Compound & System & Functional & Remark & Result \\
\hline
Al/Ag(111) (single adatom, 3% biaxial compression) & - & transition-state theory on r²SCAN+rVV10 & not checked against measurements; the prefactor is assumed, and may be tenfold off & adatom-surface atom exchange rate per path at 25 °C 40 s⁻¹; adatom-surface atom exchange rate per path at 100 °C 5900 s⁻¹; adatom-surface atom exchange rate per path at 250 °C 1.7e+06 s⁻¹; adatom-surface atom exchange rate per path at 400 °C 4.1e+07 s⁻¹ \\
non-crystalline In$_2$O$_3$ & O atom (bonded to 4 In at 2.09 to 2.41 Å), defect-free, quenched sample 5 & r²SCAN & such values missed their lab check; a learned potential made the glass & C_Q(¹⁷O) -3.03 MHz; quadrupole asymmetry parameter η 0.79 \\